DFT results

* Mg₂Ni₁₀AsP₃ (No. 5): GGA-PBEsol E_form -0.5 eV per atom
* V2MoAu, (100) film, about 9 Å thick (on the ordered crystal's own axes): r²SCAN (remark: doubtful: the cells may be in different spin or electronic states, so their differences needn't come from the stated change) density of states within about 0.2 eV of the Fermi energy 0.874 states/eV per atom
* Co₃Ni (No. 194), (101̄0) facet, thickness t = 8.5 Å: GGA-PBEsol surface energy 2.7 J/m^2
* Rb₄Cu₃AuO₈ (No. 8): HSE (remark: doubtful: two programs disagree under PBEsol) theoretical band gap 2.6 eV